When the (20-1) surface of Ag2RuO2F4 [C2/m] (ending in 2 F over Ag, from the bulk band edges) is calculated with HSE, the ionization potential (IP) is 8.39 eV.

When a neutral Sc vacancy defect in intermetallic Sc3Al [P6_3/mmc, No. 194] (Sc-rich) is calculated with r²SCAN, the formation energy before relaxation is 2.01 eV and the change in total magnetization is -2.6 μ_B.

When the (301) surface of Ti5O2 [C2/c] (ending in Ti5O2 over Ti5O2) is calculated with r²SCAN, the out-of-plane displacement of outer oxygen atoms (positive away from the slab centre) is -0.01 Å.

We ran r2SCAN with HSE06 band edges on a substitutional F impurity at the S site in Cu2CdGeTe2S2 [C2, No. 5] (under the most favorable growth conditions for the defect) and found that its formation energy with the Fermi level at midgap is 1.21 eV.

We ran r2SCAN+rVV10 on a (001) slab of LiBH4·H2O [P2_1/c, No. 14] (O termination above H) and found that its computed E_gap at the surface is 6.99 eV.

When a random solid solution of Sc0.5Y0.5Ge [Cmcm, No. 63] is calculated with r²SCAN, the mixing enthalpy is 24.6 meV atom⁻¹, the symmetric Margules parameter W is 0.197 eV per shared site, the density ρ is 5.53 g cm⁻³ and the V/V_Vegard − 1 is 0.5 %.

When CaPd2Si2 [I4/mmm] is calculated with r²SCAN, the formation energy from the elements is -0.81 eV atom⁻¹.

We ran r²SCAN on a (111) slab of intermetallic ZrNi4In [F-43m, No. 216] (a half-occupied layer of In termination above 3 Ni) and found that its electron work function is 4.28 eV.

When a (011) slab of K(H2SO4)(HSO4) [P2_1/c, No. 14] (H termination above 2 O and H, from the bulk band edges) is calculated with r²SCAN, the ionization potential (IP) is 7.43 eV.

We ran HSE on a (010) slab of YAsP4 [P2_1/m, No. 11] (YAs termination above P, from the bulk band edges) and found that its E_vac − E_CBM is 4.11 eV.

When a dilute Al solute in Ti6O [P-31c] is calculated with r²SCAN (remark: it replaces Ti; with a chemical potential of -0.03 eV for the replaced atom), the solution energy referenced to the solute's elemental chemical potential is -0.12 eV.

When a (101) slab of yttrium nickel boride (YNiB4) [I4/mmm, No. 139] (a half-occupied layer of B termination above Y) is calculated with r²SCAN, the electron work function is 3.86 eV.

When a (20-1) slab of CaCrOTe2 [C2/m, No. 12] (a half-occupied layer of Cr termination above Te) is calculated with r²SCAN, the isotropic surface stress f (tensile positive) is -0.4 N/m.

When an I vacancy defect in Na2B12I12 [P-1, No. 2] (Wyckoff 2i, at 0.33 0.49 0.24 in direct coordinates) is calculated with HSE, the donor level (0/+) above E_v is 0.41 eV and the donor level (0/+) below E_c is 2.30 eV.

When an O vacancy defect in CaFe2O4-type SrY2O4 (growth environment most conducive to this defect, lattice site 4c (0.49, 0.25, 0.28)) is calculated with r2SCAN with HSE06 band edges (remark: further charges may be stable), the formation energy with the Fermi level at midgap is -0.86 eV.

When a (110) slab of rock-salt PbPo (PbPo termination above PbPo, from the bulk band edges) is calculated with r2SCAN+rVV10, the ionization potential (IP) is 4.58 eV.

When the H–vacancy complex (H(i)–Vac(Ge)) in rutile GeO2 is calculated with PBE0 (remark: the host may rearrange around v_Ge–H_i(+1); v_Ge–H_i can rearrange into a lower defect; v_Ge(0) can rearrange into a lower defect; the host may rearrange around v_Ge(0); v_Ge can rearrange into a lower defect), the binding energy of the complex (positive = bound) for Vac(Ge)[0] + H(i)[+] ⇌ (Vac(Ge)–H(i))[+] is 1.77 eV.

When the vacancy–In complex (Vac(O)–In(Hf)) in monoclinic HfO2 [P2_1/c, No. 14] is calculated with r²SCAN, the minimum computed energy of the pair at 4.87 Å relative to the pair at its shortest separation (total charge +1) is 0.70 eV and the minimum computed energy of the pair at 4.98 Å relative to the pair at its shortest separation (total charge +1) is 0.70 eV.

We ran r2SCAN with HSE06 band edges on a Se self-interstitial in zinc gallium selenide (ZnGa2Se4) [P-42m, No. 111] (under the most favorable growth conditions for the defect) (remark: further charges may be stable) and found that its formation energy with the Fermi level at midgap is 2.04 eV.

We ran HSE on F migration by the vacancy mechanism in In2O3 [Ia-3] (bixbyite, on O's site, paired with a vacancy of O, charge +3) (remark: The guest and the vacancy have formal charges of one sign, so they may repel, and be kept together only by the definition) and found that its 3D migration barrier is 1.03 eV and its peak energy of the highest guest-atom jump is 0.85 eV.

We ran HSE on the vacancy–As complex (Vac(O)–As(Si)) in α-quartz SiO2 [P3_221, No. 154] and found that its acceptor level (-/0) above E_v is 5.38 eV and its acceptor level (-/0) below E_c is 2.40 eV.

We ran r2SCAN with HSE06 band edges on a substitutional Ge impurity at the Ti site in lead zirconium titanium oxide (Pb2ZrTiO6) [R3m, No. 160] (remark: further charges may be stable) and found that its no. of unpaired e⁻ (charge +1) is 1 and its no. of unpaired e⁻ (charge 0) is 0.00.

We ran r²SCAN on a (30-1) slab of Mg2Ge2As3P [C2, No. 5] (Mg2Ge2As3P termination above Mg2Ge2As3P) and found that its out-of-plane displacement of outer magnesium atoms (positive away from the slab centre) is -0.34 Å and its out-of-plane displacement of outer phosphorus atoms (positive away from the slab centre) is 0.21 Å.

We ran r2SCAN+rVV10 with HSE06 band edges on a substitutional Ce impurity at the Hg site in magnesium mercury selenide (MgHg3Se4) [P-43m, No. 215] (remark: further charges may be stable) and found that its no. of unpaired e⁻ (charge +1) is 1.

We ran r2SCAN+rVV10 with HSE06 band edges on the H interstitial in ScSb3Te6 [R-3m, No. 166] (under the most favorable growth conditions for the defect) and found that its formation energy with the Fermi level at midgap is 1.54 eV.

We ran r2SCAN with HSE06 band edges on a Cu self-interstitial in Cu2GeS3 [Imm2, No. 44] and found that its donor level (0/+) above E_v is 0.62 eV and its donor level (0/+) below E_c is 0.02 eV.

When Mg on Li's site in NaLi2CuBr4 [I-42m] is calculated with r2SCAN+rVV10 with HSE06 band edges, the PL band width W(300 K) for hole capture by the 0 state is 0.73 eV.

When a substitutional La impurity at the Sr site in Ba3SrZn2W2O12 [R3m, No. 160] is calculated with r2SCAN with HSE06 band edges (remark: further charges may be stable), the zero-phonon line energy E_ZPL for capture of a hole by the defect with charge 0 is 3.80 eV, the E_rel (h⁺ capture at q = 0) is 0.92 eV, the mean energy of the phonons coupled to hole capture by a centre of charge 0 is 74 meV, the Huang–Rhys factor (lower bound) for hole capture in the 0 charge state is 12.5, the classical energy barrier for hole capture by multiphonon emission at charge 0 is 2.26 eV and the peak emission energy E_em for hole capture at charge 0 (if radiative) is 2.88 eV.

We ran DD-RSH-CAM on P on the Cd site in chalcopyrite CdGeP2 [I-42d, No. 122] and found that its double donor level (+/2+) above E_v is 0.19 eV, its double donor level (+/2+) below E_c is 1.52 eV, its donor level (0/+) above E_v is 0.95 eV, its donor level (0/+) below E_c is 0.75 eV, its acceptor level (-/0) above E_v is 1.16 eV and its acceptor level (-/0) below E_c is 0.54 eV.

When a (20-1) slab of monoclinic Sc2O3 (O termination above O and 2 Sc) is calculated with r²SCAN, the out-of-plane displacement of outer oxygen atoms (positive away from the slab centre) is -0.09 Å.

When a (116) slab of CuGa2AsSe2 [I-4m2, No. 119] (CuGa2AsSe2 termination above CuGa2AsSe2) is calculated with r²SCAN, the isotropic surface stress f (tensile positive) is 0.5 N/m.

We ran r2SCAN+rVV10 with HSE06 band edges on a substitutional O impurity at the S site in niobium sulfide (NbS3) [P2_1/c, No. 14] (crystallographic site 4e, x/a = 0.38, y/b = 0.16, z/c = 0.59) and found that its no. of unpaired e⁻ (charge +1) is 1 and its no. of unpaired e⁻ (charge -1) is 1.